Simulation summary

Crystal	Method	Remark	Acceptor ionization energy [eV]
magnesium-doped GaN with a dopant concentration of 10^15 cm⁻³, annealed at 600 °C after growth at 600 °C, an anion share of 1 and a hydrogen partial pressure of 10^0 bar	HSE (33% exact exchange)	hydrogen from H2 or its compound with the anion, whichever gives it the lower chemical potential	0.461
crystal of Cu₂O grown at anion share 0.62 and a temperature of 1000 °C, with sodium doping of 10^17.1 per cm³	HSE06 with PBEsol spin-orbit and vibrational shifts	-	0.145
Li-doped CuGaSe₂ (10^19 cm⁻³) grown at 700 °C with an anion share of 1 and a Cu share of 1	HSE (33% exact exchange)	-	0.0408
AlN, doped with 10^19 cm⁻³ Be, grown at 700 °C with anion share 1 and 10^0 bar of hydrogen	VASP (PBEsol)	hydrogen from H2 or its compound with the anion, whichever gives it the lower chemical potential	0.234
ZnO, doped with 10^18 cm⁻³ Li, grown at 1050 °C with anion share 0.8 and 10^0 bar of hydrogen, annealed at 1000 °C	VASP (PBEsol with hybrid band edges)	hydrogen from H2 or its compound with the anion, whichever gives it the lower chemical potential	0.400
gallium-doped GeO₂ with a dopant concentration of 10^19.3 cm⁻³, grown at 1300 °C with anion share 1 and a hydrogen partial pressure of 10^0 bar	our DFT code (r2SCAN)	hydrogen from H2 or its compound with the anion, whichever gives it the lower chemical potential	0.112
Ca-doped CuScO₂ (10^19.6 cm⁻³) grown at 350 °C with an anion share of 1 and a Cu share of 1	our DFT code (r2SCAN)	-	0.256